At the HSE level, Lu2Au (#62) (relaxed using the r2SCAN functional, b the shortest axis and c the longest) shows a Sharvin conductance per unit area through the (001) plane of 0.178 ×10¹⁵ S/m², a Sharvin conductance per unit area through the (100) plane of 0.155 ×10¹⁵ S/m², a Sharvin conductance per unit area through the (010) plane of 0.251 ×10¹⁵ S/m², a Sharvin conductance per unit area through the (110) plane of 0.229 ×10¹⁵ S/m², a Sharvin conductance per unit area through the (101) plane of 0.171 ×10¹⁵ S/m² and a Sharvin conductance per unit area through the (011) plane of 0.240 ×10¹⁵ S/m².
According to r²SCAN, Li2La2Si3 (#63) (at the r2SCAN equilibrium geometry, lattice constants ordered a < c < b) has a Sharvin conductance per unit area through the (111) plane of 0.101 ×10¹⁵ S/m².
At the HSE level, LuSi (Cmcm) (remark: not checked against measurements) shows a Sharvin conductance per unit area through the (111) plane of 0.571 ×10¹⁵ S/m² and an orientation-averaged ballistic conductance per unit area of 0.468 ×10¹⁵ S/m².
According to GGA-PBEsol, Hf5NiSn3 (P63/mcm) (r2SCAN structure) has a Sharvin conductance per unit area through the (0001) plane of 0.654 ×10¹⁵ S/m², a Sharvin conductance per unit area through the (10-10) plane of 0.316 ×10¹⁵ S/m², a Sharvin conductance per unit area through the (11-20) plane of 0.320 ×10¹⁵ S/m² and a Sharvin conductance per unit area through the (10-11) plane of 0.547 ×10¹⁵ S/m².
According to GGA-PBEsol, HfCoAs (#62) (relaxed using the r2SCAN functional, b the shortest axis and c the longest) (remark: its Fermi surface is small, so slight doping could change this greatly) has a Sharvin conductance per unit area through the (001) plane of 0.0414 ×10¹⁵ S/m², a Sharvin conductance per unit area through the (100) plane of 0.0351 ×10¹⁵ S/m², a Sharvin conductance per unit area through the (010) plane of 0.0531 ×10¹⁵ S/m², a Sharvin conductance per unit area through the (110) plane of 0.0496 ×10¹⁵ S/m², a Sharvin conductance per unit area through the (101) plane of 0.0420 ×10¹⁵ S/m² and a Sharvin conductance per unit area through the (011) plane of 0.0516 ×10¹⁵ S/m².
According to LAK, C49 HfSi2 (Cmcm) (remark: not checked against measurements) has a Sharvin conductance per unit area through the (001) plane of 0.424 ×10¹⁵ S/m², a Sharvin conductance per unit area through the (100) plane of 0.367 ×10¹⁵ S/m², a Sharvin conductance per unit area through the (010) plane of 0.224 ×10¹⁵ S/m², a Sharvin conductance per unit area through the (110) plane of 0.362 ×10¹⁵ S/m², a Sharvin conductance per unit area through the (101) plane of 0.391 ×10¹⁵ S/m² and a Sharvin conductance per unit area through the (011) plane of 0.416 ×10¹⁵ S/m².
According to r²SCAN, Ta3Al2C (#213) (geometry optimized at the r²SCAN level) has a Sharvin conductance per unit area through the (001) plane of 0.227 ×10¹⁵ S/m², a Sharvin conductance per unit area through the (110) plane of 0.218 ×10¹⁵ S/m² and a Sharvin conductance per unit area through the (111) plane of 0.218 ×10¹⁵ S/m².
According to r2SCAN+SOC, ZrCo3B2 (R-3m) (r2SCAN structure) has a Sharvin conductance per unit area through the (0001) plane of 0.626 ×10¹⁵ S/m², a Sharvin conductance per unit area through the (10-10) plane of 0.294 ×10¹⁵ S/m², a Sharvin conductance per unit area through the (11-20) plane of 0.293 ×10¹⁵ S/m² and a Sharvin conductance per unit area through the (10-11) plane of 0.474 ×10¹⁵ S/m².
At the r²SCAN level, YPdGa2 (#63) (at the r2SCAN equilibrium geometry, lattice constants ordered a < c < b) shows a Sharvin conductance per unit area through the (001) plane of 0.449 ×10¹⁵ S/m², a Sharvin conductance per unit area through the (100) plane of 0.510 ×10¹⁵ S/m², a Sharvin conductance per unit area through the (010) plane of 0.429 ×10¹⁵ S/m², a Sharvin conductance per unit area through the (110) plane of 0.497 ×10¹⁵ S/m², a Sharvin conductance per unit area through the (101) plane of 0.502 ×10¹⁵ S/m² and a Sharvin conductance per unit area through the (011) plane of 0.472 ×10¹⁵ S/m².
According to r2SCAN+SOC, Ir2ZnB2 (#139) (geometry optimized at the r²SCAN level) has a Sharvin conductance per unit area through the (001) plane of 0.0751 ×10¹⁵ S/m², a Sharvin conductance per unit area through the (100) plane of 0.200 ×10¹⁵ S/m², a Sharvin conductance per unit area through the (110) plane of 0.207 ×10¹⁵ S/m², a Sharvin conductance per unit area through the (101) plane of 0.195 ×10¹⁵ S/m² and a Sharvin conductance per unit area through the (111) plane of 0.205 ×10¹⁵ S/m².
According to GGA-PBEsol, YPdZn (P-62m) (r2SCAN structure) has a Sharvin conductance per unit area through the (0001) plane of 0.654 ×10¹⁵ S/m², a Sharvin conductance per unit area through the (10-10) plane of 0.422 ×10¹⁵ S/m², a Sharvin conductance per unit area through the (11-20) plane of 0.416 ×10¹⁵ S/m² and a Sharvin conductance per unit area through the (10-11) plane of 0.639 ×10¹⁵ S/m².
At the r2SCAN+SOC level, TlCu6S4 (#139) (geometry optimized at the r²SCAN level) shows a Sharvin conductance per unit area through the (001) plane of 0.0944 ×10¹⁵ S/m², a Sharvin conductance per unit area through the (100) plane of 0.265 ×10¹⁵ S/m², a Sharvin conductance per unit area through the (110) plane of 0.233 ×10¹⁵ S/m², a Sharvin conductance per unit area through the (101) plane of 0.262 ×10¹⁵ S/m² and a Sharvin conductance per unit area through the (111) plane of 0.232 ×10¹⁵ S/m².